{"compound": "amorphous HfO2 surface bearing 6.7 OH groups per nm²", "system": "full inhibitor layer of p-toluidine (bound by toluidine + OH* → C7H8N* + H2O), lateral cell area 1.19 nm², 4.2 molecules per square nanometre", "method": "ωB97M-V//r2SCAN+rVV10", "remark": "r2SCAN+rVV10 missed its lab check on layers' densities and losses; one patch of a glass that a learned potential made; the full layer is unfavourable at 200 °C and 100 Pa", "mean ΔE_rxn per molecule [eV]": 0.16}